* trigonal NaLiZrF6 in P312, no. 149: DFT (r2SCAN) volume per atom 12.3 Å^3/atom
* tetragonal LaSi2TaO8 in I-4m2, no. 119: PET-OMAD-S (machine-learned potential) volume per atom 11.8 Å^3/atom
* MgMoN2 in P63/mmc: HSE03 calculated direct gap Eg,dir 2.196 eV
* orthorhombic Al2Se2Te in Immm, no. 71: HISS calculated band gap 0.60 eV
* TaVPt6 in Cmmm, +2.4% biaxial strain in the (001) plane: r2SCAN+D3(BJ) net magnetic moment μ 0.16 Bohr magnetons per atom
* monoclinic ZnAl3 in C2/m, no. 12: DFT (PBEsol) ρ(300 K) 3.9 micro-ohm cm
* orthorhombic Al3As2P in Imm2, no. 44: DFT (PBEsol) longitudinal sound velocity vl (polycrystalline) 6.343 km s⁻¹, polycrystalline shear wave velocity 3.566 km s⁻¹, Debye characteristic temperature from elastic data 421.6 K
* YInSe2 in R3m: DFT (PBEsol) softest optical mode frequency at q = 0 (negative if unstable) 47.84 1/cm
* Ti3W3Ge2Si in P-62m: hybrid DFT (HSE06) softest optical mode frequency at q = 0 (negative if unstable) 116.4 1/cm
* orthorhombic LaAgPt2Zn2 in Cccm, no. 66, cell parameters taken from LaAgPt2Al2: DFT (PBEsol) (remark: without LO-TO splitting) top zone-centre optical mode 262 1/cm
* tetragonal Cd4ZnGa in P4/mmm, no. 123: DFT (PBEsol) (remark: without LO-TO splitting) top zone-centre optical mode 142 1/cm
* MnTe in P63mc, on the lattice of CdTe: DFT (r2SCAN) softest optical mode frequency at q = 0 (negative if unstable) 42.11 1/cm